Calculated properties

KNa3O2 (Imma)
functional: r²SCAN
formation energy: -1.3 eV/atom

intermetallic ZrAu<sub>2</sub>Al (P6<sub>3</sub>/mmc)
functional: PET-OMat-S (machine-learned potential)
formation energy: -0.6 eV/atom

Cu<sub>6</sub>SbAsSe<sub>8</sub> (Amm2)
functional: PET-OMat-S (machine-learned potential)
formation energy: -0.1 eV/atom

SrLa4Pt4 (I4/m)
functional: SevenNet-l3i5 (machine-learned potential)
formation energy: -1.0 eV/atom

Ag<sub>4</sub>Hg<sub>2</sub>Sn<sub>2</sub>Se<sub>7</sub>S (Pm)
functional: MS-PBEl
remark: doubtful: it includes the strain energy of another functional's geometry
formation energy: -0.2 eV/atom

intermetallic CoNi<sub>2</sub> (P-3m1)
functional: PET-OMat-S (machine-learned potential)
formation energy: 0.0 eV/atom

Cu2CdSiS3Se (Cm)
functional: r2SCAN-L
remark: doubtful: it includes the strain energy of another functional's geometry
formation energy: -0.6 eV/atom

ZrPtSSe<sub>3</sub> (Cm), 2D sheet, 1 layer thick
functional: rVV10
formation energy: -0.7 eV/atom

barium strontium niobium oxide (Ba<sub>2</sub>Sr<sub>3</sub>Nb<sub>4</sub>O<sub>15</sub>) (P3m1)
functional: HSE06
formation energy: -3.1 eV/atom

cobalt titanium sulfide (CoTi<sub>2</sub>S<sub>4</sub>) (C2/m)
functional: PBEsol
formation energy: -1.3 eV/atom

intermetallic V<sub>4</sub>Co<sub>3</sub>Os (Im-3m)
functional: PBEsol
formation energy: -0.1 eV/atom

strontium magnesium bismuth iodide (SrMgBiI) (R-3m), 2D sheet, 1 layer thick
functional: SevenNet-0+D3(BJ) (machine-learned potential)
formation energy: -1.1 eV/atom

lanthanum titanium nickel germanide (LaTiNi<sub>2</sub>Ge<sub>2</sub>) (P-3m1)
functional: PBEsol
formation energy: -0.8 eV/atom

Cs<sub>2</sub>NiPdC<sub>4</sub>N<sub>4</sub>Br<sub>2</sub> (I4/mmm)
functional: PBEsol
formation energy: -0.3 eV/atom

intermetallic Hf<sub>2</sub>PdNi<sub>3</sub>Al<sub>2</sub> (P3m1)
functional: r²SCAN
formation energy: -0.7 eV/atom

Hf4FeSi (P4/mcc)
functional: mBEEF
remark: doubtful: it includes the strain energy of another functional's geometry
formation energy: -0.4 eV/atom

intermetallic Ni<sub>6</sub>Sn<sub>4</sub>InBi (Amm2)
functional: r²SCAN
formation energy: -0.2 eV/atom

intermetallic PtPd<sub>8</sub>Sn<sub>2</sub> (Immm)
functional: r²SCAN
formation energy: -0.3 eV/atom

intermetallic BaAg<sub>2</sub>Al (P6<sub>3</sub>/mmc)
functional: HSE06
remark: doubtful: it includes the strain energy of another functional's geometry
formation energy: -0.2 eV/atom

hafnium tantalum niobium carbide (HfTa<sub>2</sub>Nb<sub>2</sub>C<sub>5</sub>) (C2/m)
functional: r²SCAN
formation energy: -0.8 eV/atom

BaSrGa<sub>6</sub>AlIn (Imm2)
functional: BEEF-vdW
remark: doubtful: it includes the strain energy of another functional's geometry
formation energy: -0.4 eV/atom

Ir7Ga (Fm-3m)
functional: mBEEF
formation energy: -0.1 eV/atom

ordered Hf<sub>0.5</sub>Ti<sub>0.5</sub>Te (P-62m)
functional: r2SCAN-L
remark: doubtful: it includes the strain energy of another functional's geometry
formation energy: -0.7 eV/atom

intermetallic BaCuAg<sub>2</sub>In (I4mm)
functional: PBEsol
formation energy: -0.1 eV/atom